First-principles data

PBEsol gives tetragonal PbHfO<sub>3</sub> [P4mm, No. 99] (uniaxial strain ∥ [001]: +1.6%) an energy relative to the unstrained structure of 1.622 meV per atom and a uniaxial stress (tension positive) of 2.155 GPa. r2SCAN gives a 2D slab of Al<sub>6</sub>TeSe<sub>3</sub>S<sub>2</sub> (remark: doubtful) an EA of 3.78 eV. SevenNet-0 (machine-learned potential) gives antiperovskite Sc3AlC [Pm-3m] a cell volume per atom of 18.4 Å3/atom. PBE gives alpha-quartz SiO<sub>2</sub> ((0001)-plane biaxial strain: +0.8%) a strain along the (0001) plane normal of -0.175 %.